Calculated properties

PBEsol+DMFT predicts that S substituting for C in VMoC (Pca21) (1 in 8) has a largest lasting magnetic moment of any d shell in the paramagnetic regime of 0.169 μB and a largest unscreened (instantaneous) d-shell local moment of 1.801 μB.

PET-OMAD-S (machine-learned potential) gives a neutral Mo antisite on the Pt site in Cr4MoPt (No. 216) (pure-element reservoirs, 24-atom supercell) a formation enthalpy of 0.23 eV.